{"formula": "Hf₁₄MoO₃₂Zr", "sg": "P1, no. 1", "case": "(010)-oriented surface", "xc": "r2SCAN", "surface energy σ [J m⁻²]": 1.58}
{"formula": "NaNdFeWO6", "sg": "P21", "case": "(011) surface", "xc": "r2SCAN", "remark": "perhaps lowered by a distortion", "surface energy σ [J m⁻²]": 1.04}
{"formula": "Au₂Hg₃Sc₃", "sg": "P6̄2m, no. 189", "case": "(213̄0)-oriented surface", "xc": "r2SCAN", "surface energy σ [J m⁻²]": 1.13}
{"formula": "cryolite-type Na3CuF6", "sg": "P21/c", "case": "(100) surface", "xc": "r2SCAN+U+rVV10", "surface energy σ [J m⁻²]": 0.66}
{"formula": "CsCl-type AgLa", "case": "(321)-oriented surface", "xc": "r2SCAN", "surface energy σ [J m⁻²]": 0.87}
{"formula": "BaBiCs", "sg": "Pnma, no. 62", "case": "(201)-oriented surface", "xc": "r2SCAN+rVV10", "surface energy σ [J m⁻²]": 0.40}
{"formula": "Zn2AlO2N", "sg": "Imm2", "case": "(013) surface", "xc": "r2SCAN", "remark": "may be polar", "surface energy σ [J m⁻²]": 1.68}
{"formula": "Zn2GeO4", "sg": "P4122", "case": "(103) surface", "xc": "r2SCAN", "remark": "may be polar", "surface energy σ [J m⁻²]": 1.36}
{"formula": "Ba2Mg3F10", "sg": "C2/m", "case": "(10-1) surface", "xc": "r2SCAN", "surface energy σ [J m⁻²]": 0.70}
{"formula": "BaS₃", "sg": "P2₁2₁2, no. 18", "case": "(010)-oriented surface", "xc": "r2SCAN+rVV10", "surface energy σ [J m⁻²]": 0.45}
{"formula": "CsCl-type TcV", "case": "(310)-oriented surface", "xc": "r2SCAN", "surface energy σ [J m⁻²]": 3.51}
{"formula": "YHf4N6", "sg": "Cmcm", "case": "(130) surface", "xc": "r2SCAN", "surface energy σ [J m⁻²]": 1.68}
{"formula": "Sc₂Si₄Ti₃", "sg": "P2₁/c, no. 14", "case": "(110)-oriented surface", "xc": "r2SCAN+rVV10", "surface energy σ [J m⁻²]": 2.18}
{"formula": "NiAs-type MnSb", "case": "(101̄0)-oriented surface", "xc": "r2SCAN", "surface energy σ [J m⁻²]": 0.77}
{"formula": "KNa3Ga4Se6", "sg": "C2/m", "case": "(10-1) surface", "xc": "r2SCAN+rVV10", "surface energy σ [J m⁻²]": 0.45}
{"formula": "As₂Ga₄GeSe", "sg": "I4̄2m, no. 121", "case": "(211)-oriented surface", "xc": "r2SCAN+rVV10", "surface energy σ [J m⁻²]": 0.89}
{"formula": "Al₅Hf₂Ni₃", "sg": "Fm3̄m, no. 225", "case": "(111)-oriented surface, NM calculation", "xc": "r2SCAN", "surface energy σ [J m⁻²]": 1.67}
{"formula": "Ag", "sg": "Fm-3m", "case": "(331) surface", "xc": "r2SCAN+rVV10", "surface energy σ [J m⁻²]": 1.33, "observed": "Ag (Fm-3m): mean surface energy 1.14 J/m²"}
{"formula": "NiGa3(NO2)4(NO3)16", "sg": "P1", "case": "(100) surface", "xc": "r2SCAN+rVV10", "surface energy σ [J m⁻²]": 0.18}
{"formula": "La₂O₄Zn", "sg": "Pnma, no. 62", "case": "(001)-oriented surface", "xc": "r2SCAN", "surface energy σ [J m⁻²]": 0.92}
{"formula": "Na6CuGe2", "sg": "R-3m", "case": "(01-12) surface", "xc": "r2SCAN", "surface energy σ [J m⁻²]": 0.38}
{"formula": "Mg2Ga2Te2S3", "sg": "P-3m1", "case": "(0001) surface", "xc": "r2SCAN+rVV10", "surface energy σ [J m⁻²]": 0.13}
{"formula": "TmVO3", "sg": "Pnma", "case": "(001) surface", "xc": "r2SCAN", "surface energy σ [J m⁻²]": 1.76}
{"formula": "Ba₂S₄Sn", "sg": "P2₁/c, no. 14", "case": "(010)-oriented surface", "xc": "r2SCAN", "surface energy σ [J m⁻²]": 0.34}